First-principles data

compound, symmetry, system, lab value, theory, result
MgCoF5, C2/c, -, -, PBE+U, "cell parameter a 8.481 angstrom; cell parameter along the b axis 6.155 angstrom; lattice parameter c 7.390 angstrom; ∠(a, c) of the conventional cell 116.3 deg"
MgAl2CGe, P3m1, uniaxially strained by -1.2% along [0001], -, SCAN, density of states N(E) averaged over approximately E_F ± 0.2 eV 0.122 states/eV per atom
MoGeSi, Pnma, +2.4% biaxial strain in the (001) plane, -, DFT-PBEsol, volume per atom 15.3 A^3/atom
SnSiO4, Cmmm, "(001)-plane biaxial strain: +1.5%, cell clamped out of plane", -, rigid-ion Morse (force field), energy relative to the unstrained structure 8.343 meV/atom; mean in-plane normal stress in the tension-positive convention 8.489 GPa
Ge3Si2C, Cm, +1.5% [001]/[010] shear strain, -, GFN1-xTB (tight binding), stress in shear 0.361 GPa
In4SbBi3, P4mm, -, -, DFT-PBE, volume per atom 30.7 A^3/atom
SbB5P6, P-62m, at 2 GPa, -, GFN1-xTB (tight binding), density of states N(E) averaged over approximately E_F ± 0.4 eV 0.329 states/eV per atom
Cu2InGaO4, P-3m1, -1% uniaxial strain along [0001], -, DFT-PBEsol, cell parameter a 3.151 angstrom; lattice parameter c 11.43 angstrom; volumetric mass density 6.349 g/cc; average nearest-neighbor distance 1.890 angstrom; shortest center-to-vertex distance in the In coordination polyhedron 2.142 angstrom; maximum first-shell In–neighbour separation r_max 2.142 angstrom
Ta3AlC2, P63/mmc, -2% biaxial strain in the (0001) plane, "unstrained Ta3AlC2 (P63/mmc): a = 3.09, c = 19.16 Å, density = 12.2 g/cm³ (theoretical density from lattice parameters)", DFT-PBE, cell parameter a 3.039 angstrom; lattice parameter c 19.53 angstrom; volumetric mass density 12.63 g/cc; average nearest-neighbor distance 2.296 angstrom; shortest center-to-vertex distance in the Ta coordination polyhedron 2.177 angstrom; maximum first-shell Ta–neighbour separation r_max 2.203 angstrom
SnMgSSe, Pmm2, using the PbMgSSe cell parameters, -, revPBE, theoretical band-gap energy 0.47 eV
HfZrN2, P-6m2, (0001) in-plane biaxial strain of -1%, -, DFT-PBEsol, density of states N(E) averaged over approximately E_F ± 0.2 eV 0.267 states/eV per atom; energy relative to the unstrained structure 4.617 meV/atom; mean in-plane normal stress in the tension-positive convention -6.279 GPa
HfSnSe4, P-3m1, (0001) in-plane biaxial strain of +1.6%, -, GLLB-SC, electron effective mass 0.42 m0